## thermal ALD of TiSi2 on Si-terminated C54-TiSi2(111) from Ti(CH3CH(CH3)O)4, then SiH3Cl, doses: 10 Pa for 2 s then 100 Pa for 10 s, with 5 s purges
a mean-field microkinetic model on optB88-vdW//rev-vdW-DF2 (worse than guessing on published processes) results
remark: this model missed its lab check; the model has no sink for the precursor's carbon, so any that stays limits growth; saturation is unsure, as dense layers rebuild the surface; no growth of TiSi2, with solid SiC favoured; that may be false, as this functional puts deposition too far uphill
net Si growth per cycle at 200 °C: 0.00 atoms/nm²
net Ti growth per cycle at 200 °C: 0.00 atoms/nm²
net Si growth per cycle at 300 °C: 0.00 atoms/nm²
net Ti growth per cycle at 300 °C: 0.00 atoms/nm²
net Si growth per cycle at 400 °C: 0.00 atoms/nm²
net Ti growth per cycle at 400 °C: 0.00 atoms/nm²